First-principles data

* D022 Al3Ta [I4/mmm, no. 139]: r²SCAN density of states within about 0.4 eV of the Fermi level 0.165 states/eV per atom
* BaOsFeO6 [P312]: r2SCAN+rVV10 (remark: doubtful: the run may have ended in a false, metastable or unconverged electronic or spin state) density of states within about 0.4 eV of the Fermi level 0.389 states/eV per atom, spin polarisation near the Fermi level -60.66 %, largest spin moment on one atom 1.473 μB
* Al2BaGe2La [P-3m1, no. 164], neutral Al on the Ge site (Al_Ge), simulation box of 54 atoms: r²SCAN (remark: doubtful: the cells may differ in a second way, such as a distortion that only some of them made, so their differences needn't come from the stated change) density of states within about 0.4 eV of the Fermi level 0.407 states/eV per atom
* delafossite CoO2Pd, Re at the Co position (Re_Co), 1 out of 7: r²SCAN density of states within about 0.4 eV of the Fermi level 0.297 states/eV per atom, spin polarisation near the Fermi level -11.93 %, net spin moment of the cell 2.367 μB
* HfMoSi4 [P4/mmm, no. 123], neutral missing Si atom (V_Si) (9-fold site), simulation box of 24 atoms: GGA-PBEsol density of states within about 0.4 eV of the Fermi level 0.391 states/eV per atom
* CuGe2Ta [P4/nmm, no. 129]: GGA-PBEsol density of states within about 0.4 eV of the Fermi level 0.263 states/eV per atom
* Ca2CdAg [P4/mmm]: HISS density of states within about 0.4 eV of the Fermi level 0.604 states/eV per atom, energy of mixing from CaAg and CaCd in the Pm-3m structure 21.65 meV/atom
* AuCu4La [F-43m, no. 216], neutral Cu on the Au site (Cu_Au), simulation box of 24 atoms: mBEEF density of states within about 0.4 eV of the Fermi level 0.462 states/eV per atom
* CGeHfZr [P-6m2, no. 187], neutral missing Ge atom (V_Ge) (next to 6 Zr), simulation box of 32 atoms: DFT-LDA density of states within about 0.4 eV of the Fermi level 0.425 states/eV per atom
* Al9Hf2Sc [P4/mmm, no. 123], Pb at the Al position (Pb_Al) (site 4 of 4), 1 out of 36: mBEEF density of states within about 0.4 eV of the Fermi level 0.374 states/eV per atom
* AgAl2Ti [P4/mmm, no. 123], neutral missing Ti atom (V_Ti), simulation box of 32 atoms: HSEsol density of states within about 0.4 eV of the Fermi level 0.338 states/eV per atom
* AgBa2In7 [P-4m2, no. 115], neutral missing In atom (V_In) (site 4 of 5), simulation box of 30 atoms: GGA-PBEsol (remark: doubtful: a label or description may not fit the structure that was computed) density of states within about 0.4 eV of the Fermi level 0.436 states/eV per atom